Calculated properties

We ran r2SCAN meta-GGA on the (1 1 0) surface of quadruple perovskite BiMn7O12 [Cm] (top layer 2 O, then O) and found that its surface energy γ̄ (mean of top and bottom surfaces) is 1.04 J/m2 and its half the trace of the mean surface stress tensor (tensile positive) is 2.8 N/m. When the (0001) surface of Ba3 O9 Sc2 Ta1 [P-3m1] (top layer half a layer of Sc, then Ba and, on the other side, top layer half a layer of Sc, then BaO3) is calculated with r2SCAN meta-GGA, the surface energy γ̄ (mean of top and bottom surfaces) is 1.57 J/m2 and the half the trace of the mean surface stress tensor (tensile positive) is -0.1 N/m. When the (1 0 1) surface of Al1 Co2 Sc1 Zr1 [Imm2] (top layer half a layer of Al, then Zr and, on the other side, top layer half a layer of Al, then Sc) is calculated with r2SCAN meta-GGA, the surface energy γ̄ (mean of top and bottom surfaces) is 2.07 J/m2 and the half the trace of the mean surface stress tensor (tensile positive) is 2.0 N/m. We ran r2SCAN meta-GGA on the (0001) surface of Cu1 Nd1 Si1 [P6_3/mmc] (top layer CuSi, then Nd and, on the other side, top layer Nd, then CuSi) and found that its surface energy γ̄ (mean of top and bottom surfaces) is 1.71 J/m2 and its half the trace of the mean surface stress tensor (tensile positive) is 1.9 N/m. We ran r2SCAN meta-GGA on the (1 0 0) surface of B2 LaMg [Pm-3m] (top layer La, then Mg and, on the other side, top layer Mg, then La) and found that its surface energy γ̄ (mean of top and bottom surfaces) is 0.89 J/m2 and its half the trace of the mean surface stress tensor (tensile positive) is 1.0 N/m. We ran r2SCAN meta-GGA on the (1 0 0) surface of Ca4 Pd4 Si3 [C2/c] (top layer CaSi, then Pd and, on the other side, top layer Ca, then Pd) and found that its surface energy γ̄ (mean of top and bottom surfaces) is 0.91 J/m2 and its half the trace of the mean surface stress tensor (tensile positive) is 1.0 N/m. We ran r2SCAN meta-GGA on the (001) surface of La2Pt4CuSi3 [P-4m2] (ending in Si over 2 Pt and, on the other side, ending in La over Pt) and found that its surface energy γ̄ (mean of top and bottom surfaces) is 1.50 J/m2 and its half the trace of the mean surface stress tensor (tensile positive) is 0.6 N/m. When the (0 1 0) surface of Cu3 P1 S1 Se3 [Cm] (top layer CuPSeS, then CuSe and, on the other side, top layer CuSe, then CuSe) is calculated with r2SCAN meta-GGA, the surface energy γ̄ (mean of top and bottom surfaces) is 0.36 J/m2 and the half the trace of the mean surface stress tensor (tensile positive) is 1.2 N/m. When the (1 0 0) surface of B2 MgRh (top layer Mg, then Rh and, on the other side, top layer Rh, then Mg) is calculated with r2SCAN meta-GGA, the surface energy γ̄ (mean of top and bottom surfaces) is 1.91 J/m2 and the half the trace of the mean surface stress tensor (tensile positive) is 1.0 N/m. When the (210) surface of BiAsSe [Pnma] (ending in half a plane of BiAsSe over BiAsSe) is calculated with r²SCAN+rVV10, the surface energy γ̄ (mean of top and bottom surfaces) is 0.55 J/m2 and the half the trace of the mean surface stress tensor (tensile positive) is 0.1 N/m. When the (1 0 0) surface of Be1 Se2 Zn1 [P-4m2] (top layer BeSe, then ZnSe and, on the other side, top layer ZnSe, then BeSe) is calculated with r2SCAN meta-GGA, the surface energy γ̄ (mean of top and bottom surfaces) is 0.47 J/m2, the empty surface state depth below EC is 0.42 eV and the half the trace of the mean surface stress tensor (tensile positive) is 0.4 N/m. We ran r2SCAN meta-GGA on the (2 0 -1) surface of La1 O6 Y3 [C2] (top layer YO3, then 2 La and, on the other side, top layer LaO2, then Y2O) and found that its surface energy γ̄ (mean of top and bottom surfaces) is 1.12 J/m2, its energy of occupied surface states above the valence band maximum is 0.24 eV, its empty surface state depth below EC is 0.58 eV and its half the trace of the mean surface stress tensor (tensile positive) is 0.6 N/m. We ran r2SCAN meta-GGA on the (1 1 0) surface of In1 Pt2 Sc2 [P4/mbm] (top layer 2 In, then Sc and, on the other side, top layer Sc, then Pt) and found that its surface energy γ̄ (mean of top and bottom surfaces) is 1.50 J/m2 and its half the trace of the mean surface stress tensor (tensile positive) is 1.0 N/m. We ran r2SCAN meta-GGA on the (10-11) surface of Al3 C1 Ta5 [P6_3/mcm] (top layer Ta2C, then TaAl and, on the other side, top layer TaAl, then TaAl and TaAl) and found that its surface energy γ̄ (mean of top and bottom surfaces) is 2.67 J/m2 and its half the trace of the mean surface stress tensor (tensile positive) is 2.1 N/m. When the (201) surface of Ca3Ga4Ge2 [C2/m] (ending in half a plane of Ca over Ga) is calculated with r2SCAN meta-GGA, the surface energy γ̄ (mean of top and bottom surfaces) is 1.02 J/m2 and the half the trace of the mean surface stress tensor (tensile positive) is -0.2 N/m. We ran r²SCAN+rVV10 on the (111) surface of In4Sb3As [P-43m] (ending in 3 In over Sb3As and, on the other side, ending in In over Sb3As) and found that its surface energy γ̄ (mean of top and bottom surfaces) is 0.78 J/m2 and its half the trace of the mean surface stress tensor (tensile positive) is 1.1 N/m. We ran r2SCAN meta-GGA on the (001) surface of LaNi2As2 [P4/nmm] (ending in La over As and, on the other side, ending in Ni over 2 As) and found that its surface energy γ̄ (mean of top and bottom surfaces) is 1.37 J/m2 and its half the trace of the mean surface stress tensor (tensile positive) is 0.6 N/m. When the (10-11) surface of Au1 Ga1 Hf1 [P-6m2] (top layer Ga, then Hf and, on the other side, top layer Au, then Hf) is calculated with r2SCAN meta-GGA, the surface energy γ̄ (mean of top and bottom surfaces) is 1.80 J/m2 and the half the trace of the mean surface stress tensor (tensile positive) is 1.0 N/m. We ran r2SCAN meta-GGA on the (10-11) surface of C4 N1 Ti5 [R-3m] (top layer N, then Ti and, on the other side, top layer Ti, then C, Ti, C, Ti, C, Ti and C) and found that its surface energy γ̄ (mean of top and bottom surfaces) is 4.03 J/m2 and its half the trace of the mean surface stress tensor (tensile positive) is -0.6 N/m. We ran r2SCAN meta-GGA on the (01-11) surface of La6 S14 Ti3 [P3] (top layer half a layer of LaS, then LaS and S and, on the other side, top layer half a layer of LaS, then La) and found that its surface energy γ̄ (mean of top and bottom surfaces) is 0.62 J/m2, its energy of occupied surface states above the valence band maximum is 0.24 eV and its half the trace of the mean surface stress tensor (tensile positive) is 0.2 N/m. We ran r2SCAN meta-GGA on the (0001) surface of Bi2 Pd1 Zr6 [P-62m] (top layer Zr3Pd, then Zr3Bi2 and, on the other side, top layer Zr3Bi2, then Zr3Pd) and found that its surface energy γ̄ (mean of top and bottom surfaces) is 1.63 J/m2 and its half the trace of the mean surface stress tensor (tensile positive) is 1.1 N/m. When the (1 0 1) surface of Co4 Fe3 Ga1 [P4/mmm] (top layer FeGa, then 2 Co and, on the other side, top layer 2 Co, then 2 Fe) is calculated with r2SCAN meta-GGA, the surface energy γ̄ (mean of top and bottom surfaces) is 2.86 J/m2 and the half the trace of the mean surface stress tensor (tensile positive) is 2.1 N/m. When the (1 1 0) surface of N4 Ti1 V3 [Pm-3m] (top layer V2N2, then TiVN2 and, on the other side, top layer TiVN2, then V2N2) is calculated with r2SCAN meta-GGA, the surface energy γ̄ (mean of top and bottom surfaces) is 2.78 J/m2 and the half the trace of the mean surface stress tensor (tensile positive) is 2.7 N/m. We ran r2SCAN meta-GGA on the (1 0 2) surface of Al4 C2 S1 Se1 [I-4] (top layer Al, then Al2C2SeS) and found that its surface energy γ̄ (mean of top and bottom surfaces) is 1.54 J/m2, its energy of occupied surface states above the valence band maximum is 1.24 eV and its half the trace of the mean surface stress tensor (tensile positive) is 0.0 N/m. When the (10-14) surface of Cd1 S1 Se1 Zn1 [R3m] (top layer Cd, then S and, on the other side, top layer Zn, then Se) is calculated with r2SCAN meta-GGA, the surface energy γ̄ (mean of top and bottom surfaces) is 0.40 J/m2 and the half the trace of the mean surface stress tensor (tensile positive) is 0.4 N/m. When the (10-11) surface of RhSn4 [P3121] (ending in half a plane of Sn over 2 Sn and, on the other side, ending in half a plane of Sn over 4 Sn) is calculated with r2SCAN meta-GGA, the surface energy γ̄ (mean of top and bottom surfaces) is 0.70 J/m2 and the half the trace of the mean surface stress tensor (tensile positive) is 1.1 N/m. When the (1 1 0) surface of Al1 Ni1 Pd4 [Cmmm] (top layer Pd, then Al and, on the other side, top layer Pd, then Ni) is calculated with r2SCAN meta-GGA, the surface energy γ̄ (mean of top and bottom surfaces) is 1.83 J/m2 and the half the trace of the mean surface stress tensor (tensile positive) is 1.4 N/m. When the (0 0 1) surface of Hf3 N1 Si1 [Cmcm] (top layer HfSi, then Hf and, on the other side, top layer Hf, then N) is calculated with r2SCAN meta-GGA, the surface energy γ̄ (mean of top and bottom surfaces) is 2.41 J/m2 and the half the trace of the mean surface stress tensor (tensile positive) is 2.9 N/m. We ran r2SCAN meta-GGA on the (0 0 1) surface of Ag1 Cu1 Hg1 S4 Si1 [I-4] (top layer Ag (out of AgCu), then 2 S and, on the other side, top layer Cu (out of AgCu), then 2 S) and found that its surface energy γ̄ (mean of top and bottom surfaces) is 0.33 J/m2 and its half the trace of the mean surface stress tensor (tensile positive) is 0.1 N/m. When the (1 1 0) surface of In4 Rh2 Y5 [Pbam] (top layer 2 In, then Rh and, on the other side, top layer In, then Y) is calculated with r2SCAN meta-GGA, the surface energy γ̄ (mean of top and bottom surfaces) is 1.22 J/m2 and the half the trace of the mean surface stress tensor (tensile positive) is 0.7 N/m. When the (1 1 1) surface of Ni1 Ti2 [Fd-3m] (top layer 3 Ni, then 3 Ti and, on the other side, top layer 3 Ti, then Ti) is calculated with r2SCAN meta-GGA, the surface energy γ̄ (mean of top and bottom surfaces) is 2.25 J/m2 and the half the trace of the mean surface stress tensor (tensile positive) is 1.2 N/m. When the (10-11) surface of InGaAsP [R3m] (ending in As over Ga and, on the other side, ending in In over P) is calculated with r²SCAN+rVV10, the surface energy γ̄ (mean of top and bottom surfaces) is 0.89 J/m2 and the half the trace of the mean surface stress tensor (tensile positive) is 1.0 N/m.